| formula | symmetry | system | method | remark | result |
|---|---|---|---|---|---|
| hexagonal AlIrLu | P-62m, no. 189 | (10-10)-oriented surface, 17.9 Å film | HSE06 | doubtful: it includes the strain energy of another functional's geometry | surface energy 1.68 J m⁻² |
| tetragonal Ni4PtFeMn4 | P4/m, no. 83 | - | PET-OMat-S (machine-learned potential) | - | K0 162 GPa |
| orthorhombic Cd2Sn4Te5S | Cmmm, no. 65 | - | LDA | - | V/N 28.2 Å3/atom |
| tetragonal AlNiHf4 | P4/mcc, no. 124 | neutral Ni antisite on the Al site (NiAl), 24-atom cell, from the pure elements | PBEsol | - | formation enthalpy 0.15 eV |
| cubic Au4YCa3 | Im-3m, no. 229 | - | r²SCAN+SOC | - | density of states within about 0.4 eV of the Fermi energy 0.548 states/eV per atom |
| monoclinic W3NbS8 | Pm, no. 6 | 2D sheet, 1 layer | r²SCAN+D3(BJ) | - | density of states within about 0.2 eV of the Fermi energy 0.265 states/eV per atom |
| CdZnS2 | Pna21 | (100) surface, 10.2 Å film | vdW-DF2 | - | electron affinity χ 4.66 eV |
| CaCu4Zn2 | - | (101) film, about 8 Å thick (on the ordered crystal's own axes), with Mn for the outermost Cu | r2SCAN | - | net spin moment 1.21 Bohr magnetons per atom |